Simulation summary

interstitial Li atom in the vicinity of the a-HfO₂/a-In₃GaZn₂O₈ interface, 0.3 Å into the amorphous In3GaZn2O8 from interface 2, bonded to 4 O + 1 Zn at charge +1 by DFT-HSE06 (remark: one site in one model; shallow levels aren't counted) → stable charge across the gap of amorphous In3GaZn2O8 1 e